| compound | functional | remark | result |
|---|---|---|---|
| amorphous Fe–Ga–Ti–B (66 at.% Fe, 12 at.% Ga, 8 at.% Ti and 14 at.% B) | r2SCAN | a learned potential made the glass | gravimetric density 7.182 g/cm3; mean coordination number 12.1; average bond length 2.546 angstrom; ΔE_form -0.0310 eV per atom |
| amorphous hafnium titanium oxide (Hf0.82Ti0.18O2) | r2SCAN | a learned potential made the glass | ε(0) 20.7 |
| amorphous aluminum lanthanum oxide (Al0.88La0.12O1.5) | r2SCAN with HSE06's shift | a learned potential made the glass | n at 633 nm 1.721 |
| amorphous Si82B18 oxynitride with 25% N | r2SCAN | a learned potential made the glass | ε(0) 5.03 |
| amorphous Zr58Mg42 oxide | r2SCAN+rVV10 | a learned potential made the glass | gravimetric density 4.683 g/cm3; Young's modulus 128 GPa; mean cationic coordination number ⟨CN⟩ 5.73; average bond length 2.088 angstrom; ΔE_form -3.40 eV per atom |
| amorphous Ge49S51 | r2SCAN | a learned potential made the glass | ε(0) 19.0 |
| amorphous silicon sodium calcium oxide (Na/(Si+Na+Ca) = 0.12, Ca/(Si+Na+Ca) = 0.06) | r2SCAN+rVV10 | a learned potential made the glass | gravimetric density 2.359 g/cm3; Young's modulus 63.2 GPa; mean cationic coordination number ⟨CN⟩ 4.22; average bond length 1.793 angstrom; ΔE_form -2.94 eV per atom |
| amorphous TiNbTaOx (Ti:Nb:Ta = 50:37:13) | r2SCAN with HSE06's shift | a learned potential made the glass | calculated Tauc gap 4.15 eV; n at 633 nm 2.249 |